Computed values

orthorhombic LaAuSn2 (No. 71) by r²SCAN -> main component V_zz of the EFG tensor at Au 5.50 ×10²¹ V/m², η_Q(Au) 0.15, Au quadrupolar coupling magnitude 72.7 MHz, frequency of the uppermost Au NQR line 36.5 MHz
rhombohedral Li2MgHgI6 (No. 146) by r2SCAN+rVV10 -> main component V_zz of the EFG tensor at Hg 48.1 ×10²¹ V/m², η_Q(Hg) 0.00
Zr5VAu2 (P-4m2) by r²SCAN -> main component V_zz of the EFG tensor at Au 2.13 ×10²¹ V/m², η_Q(Au) 0.28
monoclinic Ac2AuAs2O (No. 12) by r²SCAN -> main component V_zz of the EFG tensor at Au 50.5 ×10²¹ V/m², η_Q(Au) 0.32, Au quadrupolar coupling magnitude 668 MHz, frequency of the uppermost Au NQR line 339 MHz
NbVRhPt (Pmmm) by r²SCAN -> main component V_zz of the EFG tensor at Rh 0.89 ×10²¹ V/m², η_Q(Rh) 0.17, main component V_zz of the EFG tensor at Pt -3.95 ×10²¹ V/m², η_Q(Pt) 0.33
monoclinic Y8RuAu2 (No. 12) by r²SCAN -> main component V_zz of the EFG tensor at Au -20.5 ×10²¹ V/m², η_Q(Au) 0.47
Ba3Au2In4 (C2/m) by r²SCAN -> main component V_zz of the EFG tensor at Au 38.6 ×10²¹ V/m², η_Q(Au) 0.13, Au quadrupolar coupling magnitude 511 MHz, frequency of the uppermost Au NQR line 256 MHz
hexagonal lanthanum monosulfide (No. 194) by r2SCAN+rVV10 -> main component V_zz of the EFG tensor at La -0.15 ×10²¹ V/m², η_Q(La) 0.00, La quadrupolar coupling magnitude 0.768 MHz, frequency of the uppermost La NQR line 0.164 MHz, main component V_zz of the EFG tensor at S -1.09 ×10²¹ V/m², η_Q(S) 0.00
BaHgPa2O7 (I-4m2) by r²SCAN -> main component V_zz of the EFG tensor at Hg 33.8 ×10²¹ V/m², η_Q(Hg) 0.00
monoclinic La8CoRh2 (No. 12) by r²SCAN -> main component V_zz of the EFG tensor at Co -9.10 ×10²¹ V/m², η_Q(Co) 0.48, Co quadrupolar coupling magnitude 92.4 MHz, frequency of the uppermost Co NQR line 19.3 MHz, main component V_zz of the EFG tensor at Rh 8.39 ×10²¹ V/m², η_Q(Rh) 0.89
monoclinic Ba8Ge2P (No. 12) by r²SCAN -> main component V_zz of the EFG tensor at Ge 4.73 ×10²¹ V/m², η_Q(Ge) 0.23, Ge quadrupolar coupling magnitude 22.4 MHz, frequency of the uppermost Ge NQR line 3.72 MHz, main component V_zz of the EFG tensor at P 3.20 ×10²¹ V/m², η_Q(P) 0.52
Ba2Pd3PtSn4 (P-4m2) by r²SCAN -> main component V_zz of the EFG tensor at Pt 10.1 ×10²¹ V/m², η_Q(Pt) 0.00
tetragonal CaPdAu6 (No. 123) by r²SCAN -> main component V_zz of the EFG tensor at Pd 0.42 ×10²¹ V/m²
monoclinic KPt2Pb2 (No. 12) by r²SCAN -> main component V_zz of the EFG tensor at Pt 14.5 ×10²¹ V/m², η_Q(Pt) 0.66
monoclinic AuVTe4 (No. 14) by r2SCAN+rVV10 -> main component V_zz of the EFG tensor at Au -1.73 ×10²¹ V/m², η_Q(Au) 0.98, Au quadrupolar coupling magnitude 22.9 MHz, frequency of the uppermost Au NQR line 13.2 MHz
tetragonal Yb2Pt2Pb (No. 127) by r²SCAN -> main component V_zz of the EFG tensor at Pt 21.3 ×10²¹ V/m², η_Q(Pt) 0.17